Simulation summary

Formula  Symmetry  System  Functional  Remark  Result
TiVO4  C2/m  (010) surface, ending in TiVO4 over TiVO4  r²SCAN+U  -  moment within spheres of topmost atoms (V) 0.75 μB
Ca2 O4 Ru1(010)  P2$_{1}$/c  outermost layer O, subsurface O and Ca$_{2}$Ru  DFT (r2SCAN)  -  moment within spheres of topmost atoms (Ru) 1.02 μB
C20H28CoNa2O26(111) surface  P-1, no. 2  outermost layer HO3, subsurface CH5O  r²SCAN+U+rVV10  -  moment within spheres of topmost atoms (Co) 2.63 μB
Cl6 K2 Ru1(001)  C2/m  outermost layer KCl$_{2}$, subsurface Cl  r²SCAN+rVV10  -  moment within spheres of topmost atoms (Ru) 1.33 μB
Ge6 Mn6 Zr1(10$\bar{1}$1)  P6/mmm  outermost layer 2 Ge, subsurface 3 Mn  DFT (r2SCAN)  -  moment within spheres of topmost atoms (Mn) 3.47 μB
BiMnO(AsO4)  P-1  (001) surface, ending in half a plane of O over Mn  r²SCAN+U  -  moment within spheres of topmost atoms (Mn) 3.97 μB
La4 Li1 Ni1 O8(110)  Cmmm  outermost layer a half layer of Li, subsurface La  r²SCAN+U  -  moment within spheres of topmost atoms (Ni) 0.93 μB
BiNiTeO6  P-31c  (10-12) surface, ending in 2 O over 2 O and NiTe  DFT (r2SCAN)  -  moment within spheres of topmost atoms (Ni) 0.82 μB
Bi7 C12 Fe8 La21(110)  Fm$\bar{3}$m  outermost layer 2 Bi, subsurface 2 La and 4 La  DFT (r2SCAN)  -  moment within spheres of topmost atoms (Fe) 2.17 μB
Ca1 Cu4 O8 Sr3(111)  Pmmm  outermost layer a half layer of SrO, subsurface CuO, SrO, CuO and CaO  DFT (r2SCAN)  -  moment within spheres of topmost atoms (Cu) 0.09 μB
Eu2 In1(101)  Pnma  outermost layer In, subsurface Eu and 2 Eu  DFT (r2SCAN)  -  moment within spheres of topmost atoms (Eu) 7.06 μB
full-Heusler Co$_{2}$HfGa(110)  -  outermost layer Co$_{2}$HfGa, subsurface Co$_{2}$HfGa  DFT (r2SCAN)  -  moment within spheres of topmost atoms (Co) 1.45 μB
Co4 Ge6 Mn1(001)  I$\bar{4}$2m  outermost layer 2 Ge, subsurface 2 Co  DFT (r2SCAN)  -  moment within spheres of topmost atoms (Mn) 4.36 μB
Cu2 O5 Y2(001)  Pnma  outermost layer CuO$_{2}$, subsurface Y$_{2}$CuO$_{3}$  DFT (r2SCAN)  -  moment within spheres of topmost atoms (Cu) 0.56 μB
Ir1 La2 Na1 O6(010)  P2$_{1}$/c  outermost layer O, subsurface O and La  DFT (r2SCAN)  -  moment within spheres of topmost atoms (Ir) 0.75 μB
Mn1 Pd4(110)  I4/m  outermost layer a half layer of Mn, subsurface Pd  DFT (r2SCAN)  -  moment within spheres of topmost atoms (Mn) 4.26 μB
hexagonal MnPtGa(10$\bar{1}$1)  P6$_{3}$/mmc  outermost layer a half layer of Mn, subsurface Ga  DFT (r2SCAN)  -  moment within spheres of topmost atoms (Mn) 4.13 μB
K2MnS2  Ibam  (110) surface, ending in K over S  r²SCAN+rVV10  -  moment within spheres of topmost atoms (Mn) 4.01 μB
Pr2 Se5 U1(001)  Pnma  outermost layer Se, subsurface 3 Se  r²SCAN+rVV10  4f moments left out  moment within spheres of topmost atoms (U) 1.92 μB
Co3Ga2Ge2  Immm  (011) surface, ending in Ga over Co  DFT (r2SCAN)  -  moment within spheres of topmost atoms (Co) 0.49 μB
CoCl$_{2}$·H$_{2}$O(010)  Pna2$_{1}$  outermost layer H, subsurface O  r²SCAN+U+rVV10  -  moment within spheres of topmost atoms (Co) 2.59 μB
F5 Sr1 V1(010)  P2$_{1}$/c  outermost layer a half layer of F, subsurface F  r²SCAN+U  -  moment within spheres of topmost atoms (V) 1.46 μB
CoPd5  Cmmm  (010) surface, ending in 2 Pd over CoPd  DFT (r2SCAN)  -  moment within spheres of topmost atoms (Pd) 0.25 μB; moment within spheres of topmost atoms (Co) 2.36 μB
Cr1 Si1 Zr1(101)  Pnma  outermost layer ZrSi, subsurface Zr  DFT (r2SCAN)  -  moment within spheres of topmost atoms (Cr) 3.24 μB
Fe3 O4(101)  Imma  outermost layer a half layer of Fe, subsurface Fe and 4 O  DFT (r2SCAN)  -  moment within spheres of topmost atoms (Fe) 3.12 μB
tetragonal spinel Mn$_{3}$O$_{4}$(001)  -  outermost layer a half layer of Mn, subsurface Mn$_{2}$O$_{4}$  r²SCAN+U  -  moment within spheres of topmost atoms (Mn) 4.00 μB
Cu2 Fe1 Se4 Si1(001)  I$\bar{4}$2m  outermost layer a half layer of Cu, subsurface 2 Se  DFT (r2SCAN)  -  moment within spheres of topmost atoms (Fe) 3.31 μB
1:2 ordered perovskite Ba$_{3}$NiNb$_{2}$O$_{9}$(0001)  -  outermost layer a half layer of Ni, subsurface BaO$_{3}$  r²SCAN+U  -  moment within spheres of topmost atoms (Ni) 1.50 μB
Sr3CaRhO6  R-3c  (11-20) surface, ending in 2 Sr over 2 O  DFT (r2SCAN)  -  moment within spheres of topmost atoms (Rh) 0.52 μB
Sr2InIrO6  P21/c  (010) surface, ending in O over O and SrO  DFT (r2SCAN)  -  moment within spheres of topmost atoms (Ir) 0.70 μB
RbNiCl3  P63/mmc  (11-20) surface, ending in Cl over RbNiCl  r²SCAN+U  -  moment within spheres of topmost atoms (Ni) 1.67 μB
Rb2WBr6  C2/m  (20-1) surface, ending in RbBr3 over W  r²SCAN+U+rVV10  -  moment within spheres of topmost atoms (W) 1.39 μB